DFT results

Q: What does HSE06 hybrid DFT give for CoPd7 [Fm-3m]?
A: The theoretical electronic band gap is 0.00 eV.

Task: estimate the HSE06 hybrid DFT result for alpha-Hg [R-3m].
Answer: theoretical electronic band gap 0.00 eV
Experiment gives Hg (R-3m) a band gap of 0 eV (solid, a metal, no gap).

Q: What does HSE06 hybrid DFT give for AgAlLiS4Tl [I-4]?
A: The theoretical electronic band gap is 2.27 eV.

Task: estimate the HSE06 hybrid DFT result for the chromium germanide Cr3Ge [Fm-3m] (biaxially strained by +1% in the (111) plane, cell otherwise fixed).
Answer: theoretical electronic band gap 0.00 eV
As measured, unstrained Cr3Ge (A15, Pm-3n) has a band gap of 0 eV (a metal, no gap).